Simulation summary

monoclinic Nb2V2CN3 (space group #8), uniaxial strain ∥ [001]: -1% by PBE → maximum distance from Nb to its first-shell neighbors 2.256 Å, average lateral strain 0.290 %